Compound & Space group & System & Functional & Remark & Formation energy (EF = Eg/2) [eV] \\
\hline
Ba2LaTaO6 & C2/m & La on Ta's site, in the growth that favours it most & r2SCAN with HSE06 band edges & further charges may be stable & 0.49 \\
orthorhombic yttrium tungstate & - & Nb-on-W substitution, site 8d at 0.14 0.11 0.38, in the growth that favours it most & r2SCAN with HSE06 band edges & - & 1.77 \\